According to LAK on r²SCAN geometries, an In atom (bonded to 5 O at 2.09 to 2.24 Å) in underdense amorphous InGaZnO4 of density 4.75 g/cm³ (undefected host, quenched structure no. 2) (remark: such values missed their lab check, which had only other elements; a learned potential made the glass) has a ¹¹⁵In quadrupolar coupling constant C_Q of 69 MHz.
According to LAK on r²SCAN geometries, an In atom (bonded to 5 O at 2.05 to 2.15 Å) in amorphous InGaZnO_x (In/Ga/Zn molar ratio 2/1/1) (undefected host, quenched structure no. 5) (remark: such values missed their lab check, which had only other elements; a learned potential made the glass) has a ¹¹⁵In quadrupolar coupling constant C_Q of 168 MHz.
At the LAK on r²SCAN geometries level, an In atom (bonded to 6 O; to 5 O without the defect; 3.32 Å from the defect) at interstitial H (charge -1; as a hydroxyl; nearest metals In at 2.6 Å, In at 2.7 Å, In at 2.8 Å, In at 2.8 Å and In at 3.1 Å) in amorphous In2O3 (a-In2O3) (remark: such values missed their lab check, which had only other elements; a learned potential made the glass; it may ionize in a larger cell; metals trap two of the electrons, and in HSE06 such forms are almost never as stable as charge +1; includes a lasting rearrangement of the glass) shows a ¹¹⁵In quadrupolar coupling constant C_Q of -186 MHz.
At the r2SCAN meta-GGA level, an In atom (bonded to 6 O at 2.10 to 2.30 Å) in amorphous In-Zn oxide (In:Zn = 2:1) (defect-free, quenched sample 2) (remark: such values missed their lab check, which had only other elements; a learned potential made the glass) shows a ¹¹⁵In quadrupolar coupling constant C_Q of -171 MHz and a quadrupolar asymmetry parameter η_Q of 0.69.